Task: estimate the r2SCAN+rVV10 result for InGaSb2 (I-42d).
Answer: specific heat at 300 K 0.225 J/(g K)